At the transition-state theory on ωB97M(2)//PBE0-D3(BJ) level, the gas-phase reaction Hf(MeCp)(OtBu)3 → Hf(MeCp)(OH)(OtBu)2 + Me2C=CH2 (remark: not checked against measurements) shows a log10 of the high-pressure-limit rate constant in s⁻¹ at 200 °C of -14.8, a log10 of the high-pressure-limit rate constant in s⁻¹ at 300 °C of -9.9 and a log10 of the high-pressure-limit rate constant in s⁻¹ at 400 °C of -6.4.
At the transition-state theory on ωB97M(2)//PBE0-D3(BJ) level, the gas-phase reaction InH2(OH) → InH + H2O (remark: not checked against measurements) shows a log10 of the high-pressure-limit rate constant in s⁻¹ at 200 °C of -8.0, a log10 of the high-pressure-limit rate constant in s⁻¹ at 300 °C of -4.2 and a log10 of the high-pressure-limit rate constant in s⁻¹ at 400 °C of -1.6.
According to transition-state theory on ωB97M-V//PBE0-D3(BJ), the gas-phase reaction ZrCl3(NiPr2) → ZrCl3(NHiPr) + propene (remark: not checked against measurements) has a log10 of the high-pressure-limit rate constant in s⁻¹ at 200 °C of -16.6, a log10 of the high-pressure-limit rate constant in s⁻¹ at 300 °C of -11.2 and a log10 of the high-pressure-limit rate constant in s⁻¹ at 400 °C of -7.4.
At the transition-state theory on ωB97M(2)//PBE0-D3(BJ) level, the gas-phase reaction PH2(iBu) → PH3 + Me2C=CH2 (remark: not checked against measurements) shows a log10 of the high-pressure-limit rate constant in s⁻¹ at 200 °C of -19.4, a log10 of the high-pressure-limit rate constant in s⁻¹ at 300 °C of -13.6 and a log10 of the high-pressure-limit rate constant in s⁻¹ at 400 °C of -9.5.
According to transition-state theory on r2SCAN-D4//PBE0-D3(BJ), the gas-phase reaction Sn(NiPr2)4 → SnH(NiPr2)3 + iPrN=CMe2 (remark: not checked against measurements) has a log10 of the high-pressure-limit rate constant in s⁻¹ at 200 °C of -11.0, a log10 of the high-pressure-limit rate constant in s⁻¹ at 300 °C of -6.7 and a log10 of the high-pressure-limit rate constant in s⁻¹ at 400 °C of -3.7.
At the transition-state theory on ωB97M(2)//PBE0-D3(BJ) level, the gas-phase reaction GeCl3(NiPr2) → GeHCl3 + iPrN=CMe2 (remark: not checked against measurements) shows a log10 of the high-pressure-limit rate constant in s⁻¹ at 200 °C of -16.8, a log10 of the high-pressure-limit rate constant in s⁻¹ at 300 °C of -11.5 and a log10 of the high-pressure-limit rate constant in s⁻¹ at 400 °C of -7.8.
According to transition-state theory on ωB97M(2)//PBE0-D3(BJ), the gas-phase reaction W(OEt)6 → WH(OEt)5 + MeCHO (remark: not checked against measurements) has a log10 of the high-pressure-limit rate constant in s⁻¹ at 200 °C of -12.1, a log10 of the high-pressure-limit rate constant in s⁻¹ at 300 °C of -7.7 and a log10 of the high-pressure-limit rate constant in s⁻¹ at 400 °C of -4.6.
According to transition-state theory on PBE0-D3(BJ), the gas-phase reaction MoHF5 → MoF4 + HF (remark: not checked against measurements; the products need a change of spin) has a log10 of the high-pressure-limit rate constant in s⁻¹ at 200 °C of 5.6, a log10 of the high-pressure-limit rate constant in s⁻¹ at 300 °C of 7.1 and a log10 of the high-pressure-limit rate constant in s⁻¹ at 400 °C of 8.1.
At the transition-state theory on ωB97M-V//PBE0-D3(BJ) level, the gas-phase reaction Te(NMe2)2 → TeH(NMe2) + MeN=CH2 (remark: not checked against measurements) shows a log10 of the high-pressure-limit rate constant in s⁻¹ at 200 °C of -9.5, a log10 of the high-pressure-limit rate constant in s⁻¹ at 300 °C of -5.3 and a log10 of the high-pressure-limit rate constant in s⁻¹ at 400 °C of -2.4.
At the transition-state theory on ωB97M-V//PBE0-D3(BJ) level, the gas-phase reaction Zr(iPr)Cl3 → ZrHCl3 + propene (remark: not checked against measurements; the saddle lies below the separated products) shows a log10 of the high-pressure-limit rate constant in s⁻¹ at 200 °C of -0.3, a log10 of the high-pressure-limit rate constant in s⁻¹ at 300 °C of 2.0 and a log10 of the high-pressure-limit rate constant in s⁻¹ at 400 °C of 3.7.
At the transition-state theory on r2SCAN-D4//PBE0-D3(BJ) level, the gas-phase reaction SiH3(SH) → SiH2 + H2S (remark: not checked against measurements; the saddle lies below the separated products) shows a log10 of the high-pressure-limit rate constant in s⁻¹ at 200 °C of -15.4, a log10 of the high-pressure-limit rate constant in s⁻¹ at 300 °C of -9.7 and a log10 of the high-pressure-limit rate constant in s⁻¹ at 400 °C of -5.8.
According to transition-state theory on r2SCAN-D4//PBE0-D3(BJ), the gas-phase reaction AsH2(OEt) → AsH + EtOH (remark: not checked against measurements; the products need a change of spin) has a log10 of the high-pressure-limit rate constant in s⁻¹ at 200 °C of -8.7, a log10 of the high-pressure-limit rate constant in s⁻¹ at 300 °C of -4.8 and a log10 of the high-pressure-limit rate constant in s⁻¹ at 400 °C of -2.0.
According to transition-state theory on ωB97M(2)//PBE0-D3(BJ), the gas-phase reaction ZrCl3(NHtBu) → ZrCl3(NH2) + Me2C=CH2 (remark: not checked against measurements) has a log10 of the high-pressure-limit rate constant in s⁻¹ at 200 °C of -14.7, a log10 of the high-pressure-limit rate constant in s⁻¹ at 300 °C of -9.6 and a log10 of the high-pressure-limit rate constant in s⁻¹ at 400 °C of -6.0.
At the transition-state theory on PBE0-D3(BJ) level, the gas-phase reaction SbH2Et → SbH3 + C2H4 (remark: not checked against measurements) shows a log10 of the high-pressure-limit rate constant in s⁻¹ at 200 °C of -12.9, a log10 of the high-pressure-limit rate constant in s⁻¹ at 300 °C of -8.2 and a log10 of the high-pressure-limit rate constant in s⁻¹ at 400 °C of -5.0.
At the transition-state theory on ωB97M-V//PBE0-D3(BJ) level, the gas-phase reaction Ge(nPr)4 → GeH(nPr)3 + propene (remark: not checked against measurements) shows a log10 of the high-pressure-limit rate constant in s⁻¹ at 200 °C of -26.2, a log10 of the high-pressure-limit rate constant in s⁻¹ at 300 °C of -19.1 and a log10 of the high-pressure-limit rate constant in s⁻¹ at 400 °C of -14.2.
At the transition-state theory on ωB97M(2)//PBE0-D3(BJ) level, the gas-phase reaction Ti(OMe)4 → TiH(OMe)3 + HCHO (remark: not checked against measurements; the saddle lies below the separated products) shows a log10 of the high-pressure-limit rate constant in s⁻¹ at 200 °C of -12.4, a log10 of the high-pressure-limit rate constant in s⁻¹ at 300 °C of -7.8 and a log10 of the high-pressure-limit rate constant in s⁻¹ at 400 °C of -4.6.